Calculated properties

Calculations on Si on Te's site in Bi3SbTe6 (space group R-3m) (an ordered alloy, on the 6c site with 3 Bi neighbours at a mean 3.07 Å) with r²SCAN+rVV10 yield a Si–Te nearest-neighbour bond length for charge +4 of 2.59 angstrom, a Si dopant offset from the lattice site at q = +4 of 2.22 angstrom, a Si–Te nearest-neighbour bond length for charge 0 of 2.65 angstrom and a Si dopant offset from the lattice site at q = 0 of 0.21 angstrom.
With DD-RSH-CAM, we obtain for Si on Te's site in BiSbTe3 (space group P2/m) (an ordered alloy, on the 2n site with 1 Sb + 2 Bi neighbours at a mean 3.04 Å) a Si–Te nearest-neighbour bond length for charge 0 of 2.68 angstrom, a Si dopant offset from the lattice site at q = 0 of 0.27 angstrom, a Si–Sb nearest-neighbour bond length for charge -2 of 2.70 angstrom and a Si dopant offset from the lattice site at q = -2 of 0.19 angstrom.